G0W0 with the Bethe-Salpeter equation (from r²SCAN) predicts that NaSH in R3m, No. 160 has a calculated optical bandgap at the G0W0/BSE level of 5.24 eV, a lowest zero-momentum exciton energy E_X (G0W0/BSE) of 5.24 eV and a calculated E_b of the optical-gap exciton of 0.56 eV.
r2SCAN gives SrSmAlO4 in I4mm, No. 107 an atomic volume of 12.1 Å^3/atom.